First-principles data

At the DFT (r2SCAN) level, a Zn atom (with a share of the trapped electrons; neighbours O at 1.92, 2.03 and 2.25 Å; nearest metal Ga at 2.37 Å; 2.36 Å from the defect) at interstitial H (charge -1; as a hydroxyl; nearest metals Zn at 2.3 Å, Zn at 2.4 Å, Zn at 2.4 Å, Zn at 2.7 Å and Ga at 2.9 Å) in amorphous Ga-Zn mixed oxide with a molar Ga-to-Zn ratio of 1:2 (remark: not checked against measurements; a learned potential made the glass; it may ionize in a larger cell; metals trap two of the electrons, and in HSE06 such forms are almost never as stable as charge +1; includes a lasting rearrangement of the glass; without the cell's charged background, about 0.2 eV higher per unit of positive charge; with the core hole its sign may differ) shows an initial-state Zn 1s binding-energy shift (relative to its element's mean in the defect-free film) of 0.53 eV and an initial-state Zn 1s binding-energy shift (relative to the same atom without the defect) of 0.03 eV.
According to r2SCAN+rVV10, a gain peak (mostly the O-H stretch of hydrogen-bonded OH bonded to Ge) in the infrared difference spectrum (after less before, reacting groups only, field normal to the surface, 20 cm-1 line width) of the step Ge-O-H* + HfCl4 → Ge-O-HfCl3* + HCl (earlier: GeCl4 binds at O-H and loses Cl as HCl, then H2O replaces the grafted group's Cl with OH, releasing HCl (three times)) on SiO2(101) (α-cristobalite, 4.9 single silanols/nm²) (simulation cell of 1.6 nm²) (remark: not checked against measurements; the product may have lower forms) has an infrared intensity gained (per cell, as that of one line of the same height) of 13 km/mol.
At the r2SCAN on r2SCAN+rVV10 geometries level, an In atom (in C2H6In; bonded to 2 C, and to 3 Pt of the surface) of the adsorbed product of the step InMe3 → InMe2* + Me* on bare Pt(111) (coverage 0.94 per nm²) (remark: the program warned about the relaxation's electronic state; the product may have lower forms) shows a Bader charge of In (ground state) of 1.13 e, a Bader charge of In (with the core hole, counting its charge) of 1.36 e and an adsorbate's gain of Bader electrons with the core hole (which overstates the charge transfer) of 0.72.
According to LAK on r2SCAN geometries, a Ga atom (bonded to 4 O; to 5 O without the defect; 2.44 Å from the defect) at interstitial H (charge +1; as a hydroxyl; nearest metals Ga at 2.4 Å, Ga at 2.6 Å, Zn at 2.6 Å, Ga at 2.6 Å and Zn at 3.2 Å) in amorphous Ga-Zn mixed oxide with a molar Ga-to-Zn ratio of 2:1 (remark: such values missed their lab check; a learned potential made the glass) has a quadrupole coupling C_Q of ⁷¹Ga of -8.7 MHz.
At the DFT (r2SCAN) level, Ga_i migration in cubic BN (space group F-43m) (path: the lowest for long-range travel, charge +1) (remark: a rival form or path lies close; not checked against measurements) shows a migration volume (positive if pressure raises the barrier) of 0.2 Å³, a slope of the migration barrier with tensile biaxial strain in the (001) plane (minimum over orientations) of -70 meV/%, a slope of the migration barrier with tensile biaxial strain in the (001) plane (maximum over orientations) of 106 meV/%, a slope of the migration barrier with tensile strain under uniaxial stress along [110] (minimum over orientations) of -311 meV/% and a slope of the migration barrier with tensile strain under uniaxial stress along [110] (maximum over orientations) of 252 meV/%.
According to rev-vdW-DF2, the reaction TiF4(g) + 7/2 SiHCl3(g) + 4 H2(g) → TiSi2(s) + SiHF3(g) + 1/2 SiF2(g) + 21/2 HCl(g) (remark: this method missed its lab check, putting depositions too far uphill) has an electronic reaction energy of 7.63 eV, a reaction free energy with each gas at 1 bar (200 °C) of 5.25 eV, a reaction free energy with each gas at 1 bar (300 °C) of 4.76 eV and a reaction free energy with each gas at 1 bar (400 °C) of 4.27 eV.
According to r2SCAN+rVV10, one Xe atom in GeSe2 with an amorphous structure (bottleneck geometry for a single cell: centre to nearest atom of the empty glass 2.17 Å, shortest guest–glass separation Xe···Se 3.50 Å) (remark: a learned potential made the glass; the top is approximate, as no saddle converged) has a length of the hop over the barrier of 7.0 Å, a largest net move of an atom of the glass in the hop over the barrier of 0.7 Å, a barrier of that single hop from its shallower side (at coarser settings) of 0.94 eV and a barrier of that single hop from its deeper side (at coarser settings) of 1.24 eV.
At the HSE06 on r2SCAN geometries level, C-substituted GaP (F-43m, 3.12% C occupancy on the P site, 7.7×10²⁰ cm⁻³) (periodically repeated neutral dopants, lattice constants fixed at the undoped r2SCAN values, no SOC) (remark: not checked against measurements) shows a band velocity relative to the undoped band's (corrected for the array's band folding, at the Fermi surface) of 0.99, a spectral weight kept by the unfolded band (at the Fermi surface) of 98 %, a share of the band on C (at the Fermi surface) of 2.0 % and a share of the band on the replaced atom before doping (at the Fermi surface) of 2.3 %.
At the r2SCAN+rVV10 level, the reaction S-S + NH3 → S-NH2 + H-S of one molecule with one S-S bond in amorphous GeS2 (at one 2.05 Å bond picked for a low transition state and for a low product, with the attacked S bonded to 1 S and 1 Ge, and the leaving S to 1 S and 1 Ge at an angle of 104° to the bond, at the transition state) (remark: a learned potential made the glass; other bonds change too) shows an imaginary wavenumber with the rest of the glass held still of 80 cm-1, a distance from the attacked S to the leaving S of 2.04 Å, a distance from the attacked S to the molecule's N of 2.84 Å, a distance from the molecule's N to the transferred H of 4.37 Å and a distance from the leaving S to the transferred H of 1.37 Å.
At the PBEsol on HSE06 geometries level, the aluminum–titanium complex (Al_Si–Ti_Hf) in hafnon (HfSiO4) (charge +1, spin 1, about C1 symmetry, nucleus: O with 1 Si at 1.65 Å, 1 Hf at 2.18 Å and 1 Ti at 2.29 Å, 4.03 Å from the atom with the most spin) (remark: the sign means little, as η is near 1) shows a quadrupole coupling eQVzz/h of ¹⁷O of 3.54 MHz.
At the r2SCAN+rVV10 level, polar orthorhombic (Pca21) ZrO2 with In on 6.25% of the cation sites and compensating vacancies on 1.56% of the O sites (0% biaxially strained (111) film, disorder represented by a single Zr30In2O63 SQS, concerted polarization flip, polar and spacer layers exchanging roles) shows a mean travel of the anions relative to the cations of 0.545 Å and an effective charge of an anion over its travel of -1.96 e.
According to DD-r2SCAN, substitutional gold on the zinc site in ZnO (M_tot = 1 μ_B at q = +2, M_tot = 0 μ_B at q = +1) has a mass-weighted displacement ΔQ between the charge states (+2/+1) of 2.25 amu^½ Å and a largest displacement of an atom between the charge states (+2/+1) of 0.15 Å.
At the LDA + Kubo-Greenwood on PBEsol geometries level, zinc atoms randomly occupying tantalum lattice sites in cubic Ta (space group Im-3m) (c = 6.0/100 per lattice site, no phonons, direction-averaged) shows a residual resistivity of 28.9 μΩ cm and a residual resistivity per defect concentration of 4.8 μΩ cm per % of sites.
According to DFT (r2SCAN), Ag_i migration in trigonal V2N (space group P-31m) (remark: not checked against measurements) has a migration barrier (within the (001) plane) of 1.71 eV, a migration barrier (in all three dimensions) of 3.13 eV and a solution energy at the highest saddle (against bulk Ag) of 8.62 eV.
At the r2SCAN+rVV10//rev-vdW-DF2 level, the formation of Ti5Si3(s) + 10 C6H6(g) + 6 SiHI3(g) + 6 H2(g) from 5 Ti(C6H6)2(g) + 9 SiH2I2(g) (remark: this method missed its lab check, putting depositions too far uphill) shows an electronic reaction energy of -6.04 eV, a reaction free energy with each gas at 1 bar (200 °C) of -10.45 eV, a reaction free energy with each gas at 1 bar (300 °C) of -11.35 eV and a reaction free energy with each gas at 1 bar (400 °C) of -12.26 eV.
According to hybrid DFT (HSE06), Sc on Al's site next to a vacancy of N in wurtzite AlN (space group P63mc) (charge 0, spin 1/2, about Cs symmetry, nucleus: Sc with 4 N at 2.08 to 2.88 Å, part of the defect and with the most spin) (remark: transition-metal guests' couplings missed their lab check; the orbital term is left out, and may be large) has a principal ⁴⁵Sc hyperfine value (smallest in size) of 3.65 MHz, a principal ⁴⁵Sc hyperfine value (middle in size) of -35.1 MHz, a principal ⁴⁵Sc hyperfine value (largest in size) of 69.0 MHz and a core-polarization part of the isotropic ⁴⁵Sc hyperfine coupling of -43.0 MHz.